First-principles data

vacancy formed by removing one surface Si atom from Si-terminated C11b MoSi$_2$(112), as-cleaved surface cell kept, top atoms shifted to the lowest minimum found by r²SCAN + transition-state theory with r²SCAN vibrations (remark: this method missed its lab check on pure metals' adatoms; may depend on the cell's size; this form of the face wouldn't be stable in equilibrium) -> log10 of the surface-defect hopping diffusivity in cm²/s at 300 °C, transverse to [11$\bar{1}$] -4.6
WSi$_2$(103) surface W vacancy (C11b, Si/W-terminated), bulk-terminated surface by PBEsol + transition-state theory with r²SCAN vibrations (remark: the same calculation in r2SCAN missed its lab check on pure metals' adatoms; a lower path may exist; may not be converged with the cell's size; uses lower magnetic states in which it wasn't relaxed; this ideal face wouldn't be stable in equilibrium) -> log₁₀(D$_∥$ / cm² s⁻¹) of the defect at 300 °C, parallel to [010] -28.3